Computed values

Ge$_2$SeTe (Pmc2$_1$, No. 26) by r2SCAN+rVV10 => volume 26.2 Å³ per atom
Al$_4$GaN$_5$ (C2/m, No. 12) by SevenNet-0 (machine-learned potential) => shear modulus (Hill average) 155.4 GPa, Young's modulus (Hill average) 389.4 GPa
marcasite-type OsP2 (Pnnm), (010) surface, 8.8 Å film by DFT (PBEsol) => ionization potential 5.23 eV
Fe3Co2Pt (P2/m), (100) surface, 6.3 Å film by EAM (force field) => surface energy 2.29 J/m²